C9H9Cl2NO [P-1]; r2SCAN+rVV10; electron density of states mass: 3.6 m_e; effective density of conduction states at 300 K: 1.7e+20 per cm³; distance to the next conduction band: 0.15 eV; hole mass: 8.8 m_e; hole density of states mass: 8.9 m_e; effective density of valence states at 300 K: 6.6e+20 per cm³
Ag2CdSiTe2Se2 [Fmm2]; r2SCAN+rVV10; electron density of states mass: 0.11 m_e; effective density of conduction states at 300 K: 9.2e+17 per cm³; distance to the next conduction band: 1.35 eV; hole mass: 0.62 m_e; hole density of states mass: 1.1 m_e; effective density of valence states at 300 K: 3.1e+19 per cm³
CdAl4As4Se [R3m]; HSE06; calculated least direct gap: 2.36 eV; calculated band gap with spin-orbit coupling: 2.14 eV
Ca3AgBi2 [Pnma]; r2SCAN+rVV10; nearest neighbours (Ag–Bi): 2.84 Å; nearest neighbours (Ca–Ag): 3.09 Å; nearest neighbours (Ca–Bi): 3.17 Å
BaPt2In [P63/mmc]; r²SCAN; electrons per atom (filled shells, In 5p): 2.3; band centre from the Fermi level (filled shells, In 5p): -3.12 eV
BaIn2Sn6 [Immm]; r²SCAN; colour CIELAB (L*): 85; colour CIELAB (a*): -1; colour CIELAB (b*): 1; colour CIELAB (C*): 1
Co7Rh [P-6m2]; r²SCAN; mean interband ε2 from 800 to 2500 nm: 36
P4O6Se [P21/c]; r2SCAN+rVV10; mean Bader basin volume (P): 12.0 Å³; mean Bader basin volume (O): 15.4 Å³; mean Bader basin volume (Se): 35.7 Å³
FeNi6Pd2 [C2/m]; r²SCAN; mean Bader basin volume (Fe): 10.1 Å³; mean Bader basin volume (Ni): 11.0 Å³; mean Bader basin volume (Pd): 15.0 Å³
CaYbPBr [R3m]; r2SCAN+rVV10; states at the Fermi level per eV per atom of its element (Ca 3d): 0.014; states at the Fermi level per eV per atom of its element (Yb 5d): 0.014; states at the Fermi level per eV per atom of its element (Yb 4f): 1.72; states at the Fermi level per eV per atom of its element (P 3p): 0.011; states at the Fermi level per eV per atom of its element (Br 4p): 0.003
(NO)(SO3Cl) [P21/c]; HSE06; calculated least direct gap: 3.38 eV; calculated band gap with spin-orbit coupling: 3.38 eV
Zn3MnO4 [Pmn21]; r2SCAN+U; electron mass (along a): 0.17 m_e; electron mass (along b): 0.17 m_e; electron mass (along c): 0.18 m_e